TaIrRh [P6_3/mmc], (10-10) surface plane, slab thickness = 3.8 Å
functional: vdW-DF2
remark: doubtful: it includes the strain energy of another functional's geometry
surface energy per unit area: 1.81 J m-2